crystal & system & theory & remark & κ_lat at room temperature with the defect modeled as a pure force-constant perturbation [W/(m·K)] \\
\hline
α-gallium oxide & H_O, defect charge +1, conc. 1E20 cm-3, w/o free-carrier scattering, directional avg. & r2SCAN + T-matrix and Boltzmann transport & this method missed its lab check on dopants that give free carriers; the defect's scattering is probably a little low & 15.2 \\